DFT results

β-Si3N4(0001) with surface group densities of 6.0 nm⁻² (OH) and 6.0 nm⁻² (NH), reaction O-H* + Hf(NMe2)4 → O-Hf(NMe2)3* + HNMe2 (Hf(NMe2)4 = tetrakis(dimethylamido)hafnium), in-plane cell area 1.50 nm², pressure of the gas 10 Pa; transition-state theory on ωB97M-V//r2SCAN+rVV10 (remark: r2SCAN+rVV10 missed its lab check on sticking probabilities; a lower path may exist; the slab has a lower form); lg(r_net / s⁻¹) per site, competing pathways excluded, T = 150 °C: 4.1; lg(r_net / s⁻¹) per site, competing pathways excluded, T = 250 °C: 4.1; lg(r_net / s⁻¹) per site, competing pathways excluded, T = 350 °C: 3.7; lg(r_net / s⁻¹) per site, competing pathways excluded, T = 450 °C: 3.0
InGaZnO4 [P2/m], Zn on Ga's site, Ga and Zn ordered in rows, charge +1, spin 1, about Cs symmetry, nucleus: O with 2 Ga at 1.91 to 2.15 Å and 2 Zn at 1.97 to 2.01 Å, 2.61 Å from the atom with the most spin, mean of 2 alike; PBEsol on HSE06 geometries; ¹⁷O hyperfine coupling (Axx + Ayy + Azz)/3: -2.27 MHz; ¹⁷O axial hyperfine parameter b with A∥ = a + 2b: -4.74 MHz; spin-up minus spin-down electron count in the atom's Voronoi cell: 0.057 electrons
Zn + Zr system (two neutral atoms in free space), lowest electronic state found, relative to the separated-atom limit; scalar-relativistic CCSD(T) (remark: not checked against measurements); interatomic potential at 0.9 Å: 202.6 eV; interatomic potential at 1 Å: 128.9 eV; interatomic potential at 1.1 Å: 83.83 eV; interatomic potential at 1.2 Å: 55.28 eV; interatomic potential at 1.3 Å: 37.00 eV; interatomic potential at 1.4 Å: 24.94 eV
O vacancy near the interface of La-doped HfO2/SiO2 on Si(001), 0.2 Å into the amorphous HfO2 from interface 2, the first interface of SiO2 with HfO2, total charge 0, reaction: the O vacancy + H2 → 2 H on its cations; r2SCAN + transition-state theory with a kT/h prefactor (remark: one path at one site in one model; the bonds that change differ from those named; not checked against measurements); zero-point-corrected log10 of the reverse reaction rate in s⁻¹ at 125 °C: 6.5; zero-point-corrected log10 of the reverse reaction rate in s⁻¹ at 400 °C: 9.4
TiNi2Cu [Pmmn], with the a axis shorter than b; r2SCAN + SOC (remark: not checked against measurements); ballistic-limit conductance per cross-sectional area, current crossing the (111) plane: 0.630 ×10¹⁵ S/m²; ⟨G/A⟩ in the ballistic limit, averaged over all plane normals: 0.635 ×10¹⁵ S/m²
clean copper (111) surface, bis(ethylcyclopentadienyl)ruthenium adsorbed on a full inhibitor layer of 1-octanethiol (bound by OctSH → C8H17S* + ½ H2; 6.1 per nm²), less one molecule per cell,, cell footprint 1.48 nm²; r2SCAN+rVV10 (remark: not checked against measurements); energy of molecular adsorption, with negative values meaning bound: -0.64 eV
gaseous [CuF]2, name: copper monofluoride dimer; binary-encounter-Bethe (BEB) theory on Hartree-Fock orbitals with an ωB97M-V threshold (remark: not checked against measurements; its ionization threshold is unsure; Hartree-Fock's electronic state may differ from DFT's); peak electron-impact TICS: 8.21 Å²; electron energy at the peak of the ionisation cross section: 140 eV
bare Mo(110) substrate, ordered monolayer of the thiol C11H24S (R-SH → RS* + ½ H2, R = undecyl), surface density 4.77 molecules per nm², 1 in each cell; BEEF-vdW on rev-vdW-DF2 geometries (remark: not checked against measurements); reaction energy per molecule relative to the uncoated surface and gas-phase molecules (negative = favorable): -2.82 eV; φ (uncoated substrate): 4.79 eV
AlN(0001), with OH on three in four of the top Al atoms and H2O on the rest, etch step *Al + *OH + HF(g) + HF(g) → *Al-F + HF(g) + H2O(g) (HF turning OH into H2O, with a second HF as the proton's relay), 1.00 nm² cell; rev-vdW-DF2//r2SCAN+rVV10 (remark: not checked against measurements; other bonds change too; the polar slab has an unscreened field; the surface is metastable, as it has a lower form); E_coads (both molecules before reaction, negative when bound): -1.59 eV; reaction energy from separated reactants to separated products: -0.38 eV; reaction energy before product desorption (relative to isolated reactants): -1.56 eV; energy cost of releasing both volatile products from the surface into the gas phase: 1.18 eV
a free-standing (011) film of 6 cation layers cut from polar orthorhombic (Pca21) Hf0.5Zr0.5O2, polar axis c, Hf and Zr in alternate planes, with 3 H2O taken up on each face and 1 × (H⁺ taken off on the positive face and H⁺ added on the negative face) per 37 Å² cell; HSE06 on r2SCAN+rVV10 geometries (remark: not checked against measurements; some molecules are loosely bound and turn easily; sensitive to the arrangement of H); vacuum level difference between the polar faces (positive minus negative): -0.22 eV; ionization energy shift with respect to the bare film (referenced to the bulk band edge, average of both faces): -0.28 eV
orthorhombic (Pca2_1) Hf0.5Zr0.5O2(111) ferroelectric capacitor with N-terminated MoN(0001) electrodes at zero bias, 6 cation planes thick, ordered alloy, NiAs-type MoN strained to fit the film, abrupt single-domain model, polarization counted from cubic fluorite, planes counted from the interface that the polarization points away from; r2SCAN+rVV10 (remark: not checked against measurements; the electrode is strained by up to 5.4%; an electrode reconstructed); layer-averaged cation Bader charge (cation layer 1): 2.66 e; layer-averaged cation Bader charge (cation layer 2): 2.68 e; layer-averaged cation Bader charge (cation layer 3): 2.68 e; layer-averaged cation Bader charge (cation layer 4): 2.67 e; layer-averaged cation Bader charge (cation layer 5): 2.67 e; layer-averaged cation Bader charge (cation layer 6): 2.64 e
Ag [Fm-3m], Sn on Ag's site; r²SCAN (remark: the same calculation in PBEsol missed its lab check); trace of the relaxation volume tensor: 5.7 Å^3; slope of the defect formation energy versus biaxial strain in the (111) plane (tensile positive): -40 meV/%; slope of defect formation energy vs. axial tensile strain, uniaxial stress in the [100] direction: -5 meV/%
lone Sn atom on a substrate-free h-BN monolayer with a four-atom hole left by taking out one B and its three nearest neighbours; HSE06+rVV10 on r2SCAN+rVV10 geometries (remark: not checked against measurements; a trap on the path costs more to leave; assumes that the spin changes freely); through-sheet diffusion barrier from where the atom lands: 1.19 eV
the reaction Al(CH3CH(CH2)CH3)Cl* → Al(CH3CH(CH2)CH3)* + Cl* on Al/Ni-terminated NiAl(110); RPBE//rev-vdW-DF2 (remark: this method puts whole depositions too far uphill); ΔE_rxn (species adsorbed separately): 0.43 eV
Ru(0001), with a quarter layer of O in hcp hollows (2×2), C atom (bonded to 3 H and Si; C-Si 1.87 Å) of intact adsorbed SiMe3(NMe2), coverage 0.99 per nm²; r2SCAN+rVV10; shortest C–H bond length: 1.09 Å; largest bond length d(C–H): 1.12 Å; perpendicular height above the outermost heavy atom of the adsorbate-free substrate: 1.5 Å
HCl/NbSi2(10-12) (Si-terminated); rev-vdW-DF2 (remark: this method missed its lab check on binding energies); harmonic free energy of adsorption at 10 Pa and 200 °C: 0.72 eV; harmonic free energy of adsorption at 10 Pa and 300 °C: 0.91 eV; harmonic free energy of adsorption at 10 Pa and 400 °C: 1.10 eV